| Compound | System | Functional | Remark | Result |
|---|---|---|---|---|
| gas-phase reaction Ga(NCO)3 → Ga(NCO)2 + NCO | - | a collision-limit estimate on ωB97M-V//PBE0-D3(BJ) | not checked against measurements | maximum possible log10 k∞ at 200 °C, k∞ in s⁻¹ -26.1; maximum possible log10 k∞ at 300 °C, k∞ in s⁻¹ -18.2; maximum possible log10 k∞ at 400 °C, k∞ in s⁻¹ -12.7 |
| pristine Ru(0001) | full inhibitor layer of butyltrihydroxysilane (bound by Si(nBu)(OH)3 → SiC4H11O3* + ½ H2), 1.57 nm² cell, 5.1 molecules per nm² | r²SCAN+rVV10 | this method missed its lab check on layers' densities and losses | mean reaction energy, ΔE_rxn, per molecule -2.27 eV; reaction energy for returning the most weakly bound molecule to the layer -2.10 eV |
| F on O's site in amorphous In-Ga-Zn oxide (In:Ga:Zn = 1:1:2) | at an O site originally bonded to Ga at 1.86 Å, Ga at 1.88 Å, Zn at 1.99 Å | DD-PBE0 | a learned potential made the glass; not checked against measurements; one site in one model | reaction energy E_r for occupying the vacant O site from ½F2 (charge state going from 0 to +1, electron chemical potential at the CBM, negative if downhill) -4.08 eV; reaction energy E_r for occupying the vacant O site from ½F2 (charge state going from +2 to +1, electron chemical potential at the CBM, negative if downhill) -5.61 eV |
| low-density non-crystalline InGaZnO4 (mass density 5.53 g/cm³) | O atom (bonded to 2 In and 2 Ga at 1.90 to 2.39 Å), defect-free, quenched sample 8 | LAK on r²SCAN geometries | such values missed their lab check; a learned potential made the glass | oxygen-17 quadrupolar coupling C_Q 1.66 MHz |
| gas-phase abstraction Ir(EtCp)(cod) + OH → Ir(cyclo[CH2CH2CHCHCH2CHCHCH])(EtCp) + H2O | cod: 1,5-cyclooctadiene | PBE0-D3(BJ)//ωB97X-D3(BJ) | the same calculation in ωB97M-V missed its lab check on activation energies | ΔH‡ (298 K, doublet path, vs. separated reactants) -31.4 kJ mol⁻¹ |
| tetragonal (P42/nmc) Hf0.5Zr0.5O2:Sb with Sb at a cation-site fraction of 18.8% and compensating V_O at an O-site fraction of 4.69% | stress-free, one quasi-random Hf13Zr13Sb6O61 cell | r²SCAN+rVV10 | the tetragonal cell is distorted, and is tetragonal only on average | effective number of nearest neighbors of O 3.2; mean bond length around O 2.136 Å |
| initially bare rutile SnO2(110) surface at HCl coverage of 0.8 nm⁻² | 1.29 nm² cell | r²SCAN+rVV10 | sensitive to the slab's thickness | back-bond scission count per cell 0.0 |
| gaseous sulfur tetrafluoride (SF4) | S atom (bonded to 4 F), isolated molecule | r²SCAN+rVV10 | - | smallest bonded S–F distance 1.56 Å; largest bond length d(S–F) 1.66 Å |
| gas-phase ion-pair formation e⁻ + Ta(NEt)Cl3 → Ta(NEt)Cl2⁺ + Cl⁻ + e⁻ | - | ωB97M-V//ωB97X-D3(BJ) | not checked against measurements | thermochemical threshold E_th(0 K) 9.10 eV |
| Al[CH3CH(CH2)CH3]3 adsorbate on the Al-terminated Al3Ta(110) slab | - | RPBE//rev-vdW-DF2 | the same calculation in rev-vdW-DF2 missed its lab check; some starts fell apart, so it may be short-lived | E_ads (negative if bound) 0.48 eV; formation energy, ΔE_form, using solid Al, CH4 gas and H2 gas as references 10.13 eV |
| Sc:ZrO2 in the antipolar Pbca phase, 6.25 cation% Sc, with compensating V_O on 1.56% of O sites | clamped to the polar phase's (001) plane at +1% biaxial strain, in its own lowest orientation, one quasi-random Zr30Sc2O63 cell | HSE06 on r²SCAN+rVV10 geometries | not checked against measurements | offset of the highest occupied level from that of the polar Pca2_1 film, aligned at the anions -0.11 eV; conduction-band-minimum shift from the polar Pca21 film's value, anion-aligned -0.02 eV |
| amorphous In-Ga oxide (In:Ga = 2:1) | O atom (bonded to 2 In and 1 Ga at 1.98 to 2.14 Å), defect-free, quenched sample 2 | HSE06 on r²SCAN geometries | such values missed their lab check; a learned potential made the glass | oxygen-17 quadrupolar coupling C_Q 4.43 MHz |